DFT results

With PET-OMat-S (machine-learned potential), we obtain for RuFe3Zn4 in P4/mmm an average volume per atom of 13.1 Å³ per atom.
Calculations on Y2WMoSi2C in No. 8 (-1% uniaxial strain along [001]) with DFT (PBEsol) yield an average volume per atom of 17.1 Å³ per atom.
With WC, we obtain for Li2ZnSiS2Te2 in No. 5 an average volume per atom of 23.2 Å³ per atom.
With DFT-LDA, we obtain for Sc3Sn in Pm-3m an average volume per atom of 21.1 Å³ per atom.
Calculations on magnesium cadmium zinc selenide (MgCd4Zn3Se8) in No. 156 with r2SCAN meta-GGA yield an average volume per atom of 26.2 Å³ per atom.
With r2SCAN meta-GGA, we obtain for Mg3Hg2STe4 in No. 160 (+3% uniaxial strain along [1-100]) an average volume per atom of 32.5 Å³ per atom.
Calculations on PtAgF6 in R-3 (started as R-3) with SevenNet-l3i5 (machine-learned potential) yield an average volume per atom of 15.3 Å³ per atom.
With EAM (force field), we obtain for CoNi5 intermetallic in No. 189 (+2% biaxial strain in the (0001) plane) an average volume per atom of 11.3 Å³ per atom.
With DFT (PBEsol), we obtain for barium copper silver antimonide (Ba2CuAgSb2) in No. 187 an average volume per atom of 29.4 Å³ per atom.
With r2SCAN meta-GGA, we obtain for Ta3Pd2 intermetallic in No. 139 (-1.5% biaxial strain in the (100) plane) an average volume per atom of 16.6 Å³ per atom.
Calculations on Ba5SrLa2In8 intermetallic in No. 139 (+2% biaxial strain in the (100) plane) with PET-OMat-S (machine-learned potential) yield an average volume per atom of 37.3 Å³ per atom.
Calculations on MnCoZn2 in P4/mmm with r2SCAN meta-GGA yield an average volume per atom of 12.8 Å³ per atom.
With r2SCAN meta-GGA, we obtain for lithium rhenium hydride (Li3ReH6) in No. 225 an average volume per atom of 8.8 Å³ per atom.
With DFT (PBEsol), we obtain for Sc3RhCo2 intermetallic in No. 123 an average volume per atom of 15.1 Å³ per atom.
Calculations on Ag2Cr3NbS8 in R-3m (spins parallel) with r2SCAN-L yield an average volume per atom of 19.3 Å³ per atom.
With r2SCAN meta-GGA, we obtain for InScGe2O7 in C2 (C2 order with 33% unlike pairs) an average volume per atom of 12.8 Å³ per atom.
Calculations on manganese carbide (Mn6C) in No. 162 with MS-PBEl yield an average volume per atom of 9.8 Å³ per atom.
Calculations on FeCoPtPd intermetallic in No. 47 with PET-OMat-S (machine-learned potential) yield an average volume per atom of 13.6 Å³ per atom.
Calculations on cobalt nickel selenide (CoNi2Se4) in No. 12 with r2SCAN meta-GGA yield an average volume per atom of 16.3 Å³ per atom.
With PET-OMAD-S (machine-learned potential), we obtain for rhodium molybdenum oxide (RhMoO5) in No. 38 (at 2 GPa) an average volume per atom of 12.7 Å³ per atom.
With r2SCAN+D3(BJ), we obtain for Hf4SnS7Se3 in No. 156 an average volume per atom of 23.3 Å³ per atom.
With SevenNet-0 (machine-learned potential), we obtain for LaInTeSe in R3m an average volume per atom of 34.3 Å³ per atom.
Calculations on PbH3Cl in No. 36 with HSE06+D3 yield an average volume per atom of 19.0 Å³ per atom.
With HSE06 hybrid DFT, we obtain for Pd4AuAgSn4 intermetallic in No. 6 an average volume per atom of 19.4 Å³ per atom.
With r2SCAN+D3(BJ), we obtain for Li6H2ClF3 in Cm an average volume per atom of 9.5 Å³ per atom.
Calculations on Hf2Ti2Cr3N7 in R3m (at 12 GPa) with DFT (PBEsol) yield an average volume per atom of 9.1 Å³ per atom.
With PET-OMat-S (machine-learned potential), we obtain for Cs2TiBr4I2 in No. 71 an average volume per atom of 41.0 Å³ per atom.
With HSE06 hybrid DFT, we obtain for yttrium germanide (YGe2) in No. 141 (-1% biaxial strain in the (001) plane) an average volume per atom of 21.4 Å³ per atom.
With HISS, we obtain for indium gallium magnesium selenide (InGaMgSe4) in No. 160 an average volume per atom of 25.5 Å³ per atom.
With SevenNet-l3i5 (machine-learned potential), we obtain for MnNi2Co intermetallic in No. 139 an average volume per atom of 11.2 Å³ per atom.
Calculations on lead tin mercury selenide (PbSn4HgSe6) in No. 10 (+1% biaxial strain in the (010) plane) with DFT (PBEsol) yield an average volume per atom of 26.3 Å³ per atom.
With r2SCAN meta-GGA, we obtain for Ta4VPd intermetallic in No. 38 (+2% uniaxial strain along [100]) an average volume per atom of 16.8 Å³ per atom.